Computed values

| Compound | Symmetry | Functional | Rigidity modulus [GPa] | Young's modulus of elasticity [GPa] | Poisson's ratio ν | Volumetric mass density [g/cc] | B [GPa] | Universal elastic anisotropy index | experiment |
|---|---|---|---|---|---|---|---|---|---|
| Zr₂Co₂Ag | P4/mbm, no. 127 | r2SCAN meta-GGA | 56.4 | 147 | 0.31 | 8.13 | 128 | 0.08 | - |
| Y₂CuSi₂ | C2/m, no. 12 | r2SCAN meta-GGA | 67.2 | 164 | 0.22 | 5.10 | 97.2 | 0.19 | - |
| Y₃GaO₆ | Cmc2₁, no. 36 | r2SCAN meta-GGA | 68.2 | 178 | 0.30 | 5.42 | 149 | 0.41 | - |
| Ca2Pd4As3P | P-4m2 | r2SCAN meta-GGA | 21.0 | 59.0 | 0.41 | 6.76 | 103 | 0.13 | - |
| Y₂TaCo₂ | Immm, no. 71 | r2SCAN meta-GGA | 30.6 | 83.1 | 0.36 | 8.16 | 96.6 | 2.3 | - |
| Au3SnSb2 | I4/mmm | r2SCAN meta-GGA | 20.4 | 56.3 | 0.38 | 11.3 | 79.1 | 6.5 | - |
| CaZn11 | I41/amd | r2SCAN meta-GGA | 54.3 | 134 | 0.24 | 6.78 | 85.0 | 0.09 | - |
| CdZn₄Te₅ | P3m1, no. 156 | r2SCAN+rVV10 | 21.3 | 55.9 | 0.31 | 5.73 | 49.3 | 0.31 | - |
| ZnNi₂F₆ | P4₂/mnm, no. 136 | r2SCAN+U | 41.5 | 112 | 0.35 | 4.85 | 121 | 2.3 | - |
| Tb₃SbO₇ | Cmcm, no. 63 | r2SCAN meta-GGA | 96.2 | 244 | 0.27 | 8.03 | 173 | 0.04 | - |
| Cu₂P | Fm3̄m, no. 225 | r2SCAN meta-GGA | 50.5 | 134 | 0.33 | 6.50 | 132 | 0.25 | Cu2P (phase not stated): density = 6.4 g/cm³ |
| C11H13ClN2O | P-1 | r2SCAN+rVV10 | 3.9 | 10.7 | 0.38 | 1.43 | 13.6 | 5.4 | - |